First-principles data

compound  system  theory  remark  result
amorphous mixed oxide of indium, gallium and zinc in the atomic proportions 1:4:1  Ga atom (with a share of the trapped electrons; neighbours O at 1.88, 1.95 and 1.97 Å; nearest metal In at 2.91 Å; 1.35 Å from the defect) at an O vacancy with one H 2.6 Å away (charge -1; as H on metal; the missing O was bonded to 1 In and 2 Ga; the metals nearest to the vacant site are Ga at 1.4 Å, In at 1.9 Å, Ga at 2.1 Å, Zn at 3.1 Å and Ga at 3.4 Å)  LAK on r²SCAN geometries  such values missed their lab check; a learned potential made the glass; metals trap two of the electrons, and in HSE06 such forms are almost never as stable as charge +1  quadrupole coupling C_Q of ⁷¹Ga -22.8 MHz; field-gradient asymmetry η 0.43
amorphous In-Ga oxide (In:Ga = 1:2)  Ga atom (bonded to 4 O; 3.04 Å from the defect) at an O vacancy holding two H (charge 0; as two H on metals; the missing O was bonded to 2 In and 1 Ga; nearest metals Ga at 1.9 Å, Ga at 2.7 Å, In at 2.9 Å, Ga at 3.2 Å and In at 3.3 Å)  HSE06 on r²SCAN geometries  such values missed their lab check; a learned potential made the glass  quadrupole coupling C_Q of ⁷¹Ga -15.3 MHz
amorphous In-Ga oxide (In:Ga = 1:5)  Ga atom (with a share of the trapped electrons; neighbours O at 1.85, 1.86 and 1.92 Å; nearest metal Ga at 2.44 Å; 4.18 Å from the defect) at interstitial H (charge -1; as a hydroxyl; nearest metals Ga at 2.6 Å, Ga at 2.6 Å, Ga at 2.7 Å, Ga at 2.8 Å and Ga at 3.0 Å)  r2SCAN  such values missed their lab check; a learned potential made the glass; metals trap two of the electrons, and in HSE06 such forms are almost never as stable as charge +1; includes a lasting rearrangement of the glass  quadrupole coupling C_Q of ⁷¹Ga -19.7 MHz; field-gradient asymmetry η 0.43
amorphous ternary oxide containing gallium and zinc in a mole ratio of 5 to 1  Ga atom (bonded to 4 O; 2.54 Å from the defect) at interstitial H (charge +1; as a hydroxyl; nearest metals Ga at 2.4 Å, Ga at 2.5 Å, Ga at 2.5 Å, Zn at 3.0 Å and Ga at 3.1 Å)  LAK on r²SCAN geometries  such values missed their lab check; a learned potential made the glass  quadrupole coupling C_Q of ⁷¹Ga 24.0 MHz
amorphous Ga-Zn oxide (Ga:Zn = 1:1)  Ga atom (bonded to 4 O; 2.73 Å from the defect) at interstitial H (charge -1; as H on metal; nearest metals Ga at 1.5 Å, Zn at 2.1 Å, Ga at 2.7 Å, Zn at 2.9 Å and Ga at 3.1 Å)  HSE06 on r²SCAN geometries  such values missed their lab check; a learned potential made the glass; usually not the lowest form at this charge  quadrupole coupling C_Q of ⁷¹Ga -12.1 MHz